formula, space group, case, method, remark, substitution energy [eV]
Mo3Te4, "R-3, no. 148", "substitutional Br on the Te site (3-fold site), 1 in 16", WC, doubtful: it includes the strain energy of another functional's geometry, -0.7
NiSi2, "Fm-3m, no. 225", "substitutional Ta on the Ni site, 1 in 8", optB88-vdW, doubtful: it includes the strain energy of another functional's geometry, 2.5
KTlI2, "R-3m, no. 166", "substitutional Cd on the Tl site, 1 in 7", rVV10, doubtful: it includes the strain energy of another functional's geometry, 1.3
BeCdSn2As4, "I-4, no. 82", "substitutional Bi on the Sn site (site 2 of 2), 1 in 8", r2SCAN, -, 1.3
BaZnPb, "P63/mmc, no. 194", "substitutional Mg on the Zn site, 1 in 8", optB88-vdW, doubtful: it includes the strain energy of another functional's geometry, 0.0
CoAu2Cu3Sn6, "P3m1, no. 156", "substitutional Zn on the Cu site (next to 1 Co, 1 Cu and 6 Sn), 1 in 9", PBEsol, -, 0.0
TiV7, "R-3m, no. 166", "substitutional Mo on the Ti site, 1 in 4", PBEsol, -, -0.7
4H-SnS2, P63mc, "Be substituting for Sn, 1 in 8", rVV10, -, 0.4
Ni5InP, "P4/mmm, no. 123", "substitutional As on the P site, 1 in 4", HSE06, -, 1.0
face-centered cubic Pd, -, "substitutional As atom, 1 in 27", HSE06, -, -1.9
MoCo3Si4, "R3, no. 146", "substitutional Al on the Si site (next to 6 Co, 1 Mo and 6 Si), 1 in 16", r2SCAN+SOC, doubtful: it includes the strain energy of another functional's geometry, 0.0
In2Ga3AlAs6, "Pmm2, no. 25", "substitutional Se on the As site (site 4 of 4), 1 in 12", HSE06, doubtful: it includes the strain energy of another functional's geometry, 0.4